amorphous InGaZnO4 (cooled at 270 K/ps), O atom (bonded to 1 Ga and 2 Zn at 1.91 to 2.01 Å), defect-free, quenched sample 6 by r2SCAN (remark: such values missed their lab check; a learned potential made the glass; the sign means little, as η is near 1) → C_Q(¹⁷O) -2.99 MHz, ηQ 0.92